compound & symmetry & method & result & experiment \\
\hline
CuHg2InS4 & I-42m & DFT-HSE06 & calculated least direct gap 0.67 eV; calculated band gap with spin-orbit coupling 0.66 eV & - \\
RaSrV4N8 & P-31m, No. 162 & DFT-HSE06 & calculated least direct gap 2.33 eV & - \\
SnGeTe2 & Pm, No. 6 & DFT-HSE06 & calculated least direct gap 0.33 eV; calculated band gap with spin-orbit coupling 0.22 eV & - \\
La3CrSi6O18 & P312 & DFT-HSE06 & calculated least direct gap 5.08 eV & - \\
lead-tin yellow type I (Pb2SnO4) & P4_2/mbc, No. 135 & DFT-HSE06 & calculated least direct gap 3.33 eV & - \\
Ba2YBiO6 & C2/m & DFT-HSE06 & calculated least direct gap 3.71 eV; calculated band gap with spin-orbit coupling 3.76 eV & - \\
KNaCdO2 & C2/m, No. 12 & DFT-HSE06 & calculated least direct gap 2.51 eV; calculated band gap with spin-orbit coupling 2.51 eV & - \\
HgCdTeS & R3m, No. 160 & HSE06+D3 & calculated least direct gap 0.37 eV; calculated band gap with spin-orbit coupling 0.07 eV; density 6.80 g/cm³; energy above competing phases 82 meV/atom & - \\
Ca2TaVO6 & P2_1/m, No. 11 & r2SCAN+U & calculated least direct gap 1.37 eV & - \\
orthorhombic yttrium manganate & - & DFT-HSE06 & calculated least direct gap 2.89 eV & YMnO3 (hexagonal, P63cm): optical gap 1.28 eV (single crystal, 298 K, absorption edge) \\
Sr4Ta2O9 & P-3c1, No. 165 & DFT-HSE06 & calculated least direct gap 5.79 eV; calculated band gap with spin-orbit coupling 5.79 eV; density 6.21 g/cm³; energy above competing phases 34 meV/atom & Sr4Ta2O9 (cubic): band gap 4.81 eV (powder) \\
YMoB4 & Pbam, No. 55 & DFT-HSE06 & calculated least direct gap 0.64 eV & band gap 0.28 eV (resistivity vs temperature) \\
MgCd2ZnTe4 & I-4 & DFT-HSE06 & calculated least direct gap 2.14 eV; calculated band gap with spin-orbit coupling 1.85 eV & - \\
Hf3GeO8 & I-42m & DFT-HSE06 & calculated least direct gap 6.59 eV & - \\
KNaGdNbO5 & P4/nmm, No. 129 & DFT-HSE06 & calculated least direct gap 4.73 eV & - \\
Cu2MgIn2S5 & Cm, No. 8 & DFT-HSE06 & calculated least direct gap 1.29 eV; calculated band gap with spin-orbit coupling 1.29 eV & - \\